First-principles data

According to PBEsol+D3(BJ), Tl substituting for Zn (site 1 of 3) in Zn3InAlO6 (space group R3m) (1 in 12) (remark: doubtful) has a total spin magnetic moment of the cell of 0.113 Bohr magnetons and a maximum atom-resolved spin moment of 0.018 Bohr magnetons. According to GGA-PBEsol, a neutral titanium-on-nickel antisite in magnesium nickel titanium oxide MgNiTi₂O₆ (space group R3) (40-atom cell) has a total spin magnetic moment of the cell of 4 Bohr magnetons and a maximum atom-resolved spin moment of 1.241 Bohr magnetons. According to RPBE+D3+U, a zinc atom occupying an indium lattice site (next to 1 In and 3 S) in ordered InSe₀.₅S₀.₅ (space group P-6m2) (6.25% Zn) (remark: doubtful: the moment doesn't fit the electron count, so bands are partly filled on this k-mesh) has a total spin magnetic moment of the cell of 0.557 Bohr magnetons and a maximum atom-resolved spin moment of 0.031 Bohr magnetons. At the HSE level, an arsenic atom occupying a selenium lattice site (site 3 of 3) in ordered GaSe₀.₇₅S₀.₂₅ (space group Pm) (1 in 12) (remark: doubtful) shows a total spin magnetic moment of the cell of 0.000 Bohr magnetons and a maximum atom-resolved spin moment of 0.000 Bohr magnetons. At the GGA-PBE level, Cl substituting for O (site 1 of 6) in Ba3Sr3P4O16 (space group C2/m) (1 in 16) shows a total spin magnetic moment of the cell of 1 Bohr magnetons and a maximum atom-resolved spin moment of 0.273 Bohr magnetons. At the r²SCAN level, a neutral indium-on-arsenic antisite (next to 4 Ga) in In₃Ga₄As₃Sb₄ (space group Cm) (42-atom cell) (remark: doubtful: the moment doesn't fit the electron count, so bands are partly filled on this k-mesh) shows a total spin magnetic moment of the cell of 0.941 Bohr magnetons and a maximum atom-resolved spin moment of 0.087 Bohr magnetons. According to GGA-PBEsol, a nitrogen atom occupying an oxygen lattice site (3-fold site) in zirconium oxide ZrO₂ (space group Pnma) (12.5% N) has a total spin magnetic moment of the cell of 1 Bohr magnetons. At the GGA-PBE level, a neutral antimony vacancy defect in lithium antimonide Li₃Sb (space group Fm-3m) (32-atom cell) (remark: doubtful: the moment doesn't fit the electron count, so bands are partly filled on this k-mesh) shows a total spin magnetic moment of the cell of 0.852 Bohr magnetons and a maximum atom-resolved spin moment of 0.011 Bohr magnetons. At the GGA-PBE level, Ta substituting for Ti (site 2 of 3) in TiSiC2 (space group P3m1) (1 in 9) (remark: doubtful: the moment doesn't fit the electron count, so bands are partly filled on this k-mesh) shows a total spin magnetic moment of the cell of 0.750 Bohr magnetons and a maximum atom-resolved spin moment of 0.089 Bohr magnetons. At the GGA-PBE level, a phosphorus atom occupying a selenium lattice site (next to 1 Cd and 3 Mg) in ordered Mg₀.₅Cd₀.₅Se (space group P3m1) (5.56% P) (remark: doubtful) shows a total spin magnetic moment of the cell of 0.497 Bohr magnetons and a maximum atom-resolved spin moment of 0.097 Bohr magnetons. At the GGA-PBE level, a neutral Al vacancy in AlIn3P4 (space group P-43m) (32-atom cell) (remark: doubtful: the moment doesn't fit the electron count, so bands are partly filled on this k-mesh) shows a total spin magnetic moment of the cell of 1.889 Bohr magnetons and a maximum atom-resolved spin moment of 0.123 Bohr magnetons. According to GGA-PBEsol, a neutral aluminum vacancy defect in B3 AlSb (32-atom cell) (remark: doubtful: the moment doesn't fit the electron count, so bands are partly filled on this k-mesh) has a total spin magnetic moment of the cell of 1.887 Bohr magnetons and a maximum atom-resolved spin moment of 0.119 Bohr magnetons. According to r²SCAN, Co substituting for Pt (next to 1 Al, 3 P and 4 Ti) in Ti2Pt2AlP (space group R3m) (1 in 8) (remark: doubtful: the moment doesn't fit the electron count, so bands are partly filled on this k-mesh) has a total spin magnetic moment of the cell of 0.852 Bohr magnetons and a maximum atom-resolved spin moment of 0.132 Bohr magnetons. At the r²SCAN level, a carbon atom occupying a nitrogen lattice site in wurtzite AlN (space group P6₃mc) (12.5% C) shows a total spin magnetic moment of the cell of 1 Bohr magnetons and a maximum atom-resolved spin moment of 0.345 Bohr magnetons. According to GGA-PBEsol, a neutral In vacancy (site 2 of 2) in Sc2In2AlN5 (space group R3m) (40-atom cell) (remark: doubtful) has a total spin magnetic moment of the cell of 0.364 Bohr magnetons and a maximum atom-resolved spin moment of 0.130 Bohr magnetons. According to GGA-PBE, a carbon atom occupying a nitrogen lattice site (next to 3 In and 3 Y) in yttrium scandium indium nitride Y₂ScInN₄ (space group R3m) (25% C) (remark: doubtful: the moment doesn't fit the electron count, so bands are partly filled on this k-mesh) has a total spin magnetic moment of the cell of 0.657 Bohr magnetons and a maximum atom-resolved spin moment of 0.548 Bohr magnetons. At the PBE+D3(BJ) level, a lead atom occupying a manganese lattice site in manganese bismuth telluride MnBi₂Te₄ (space group R-3m) (1 in 4) shows a total spin magnetic moment of the cell of 15 Bohr magnetons and a maximum atom-resolved spin moment of 4.165 Bohr magnetons. At the PBEsol+D3(BJ) level, a neutral Ga-on-As antisite in Ga3P2As (space group Imm2) (30-atom cell) (remark: doubtful) shows a total spin magnetic moment of the cell of 0.244 Bohr magnetons and a maximum atom-resolved spin moment of 0.028 Bohr magnetons. At the r2SCAN+rVV10 level, a neutral silicon vacancy defect in ordered Ge₀.₅Si₀.₅O₂ (space group Cmmm) (24-atom cell) shows a total spin magnetic moment of the cell of 3.969 Bohr magnetons and a maximum atom-resolved spin moment of 0.478 Bohr magnetons. At the LDA level, a nitrogen atom occupying an oxygen lattice site in rutile SnO₂ (space group P4₂/mnm) (under -0.8% of biaxial strain in the (001) plane, 1 in 16) shows a total spin magnetic moment of the cell of 1 Bohr magnetons and a maximum atom-resolved spin moment of 0.933 Bohr magnetons. At the GGA-PBEsol level, As substituting for Te (site 2 of 4) in Cd5STe4 (space group Cm) (1 in 12) (remark: doubtful) shows a total spin magnetic moment of the cell of 0.062 Bohr magnetons and a maximum atom-resolved spin moment of 0.006 Bohr magnetons. According to r²SCAN, a neutral manganese vacancy defect in lithium manganese nitride Li₂MnN₂ (space group P-3m1) (45-atom cell) has a total spin magnetic moment of the cell of 20 Bohr magnetons and a maximum atom-resolved spin moment of 2.657 Bohr magnetons. At the mBJ level, a neutral niobium vacancy defect in tantalum niobium nitride TaNb₂N₃ (space group R32) (under -1% of biaxial strain in the (0001) plane, 24-atom cell) shows a total spin magnetic moment of the cell of 1.004 Bohr magnetons and a maximum atom-resolved spin moment of 0.173 Bohr magnetons. According to vdW-DF, a neutral molybdenum-on-selenium antisite (next to 3 Mo) in WMo₂S₄Se₂ (space group P3m1) (36-atom cell) has a total spin magnetic moment of the cell of 1.988 Bohr magnetons and a maximum atom-resolved spin moment of 1.874 Bohr magnetons.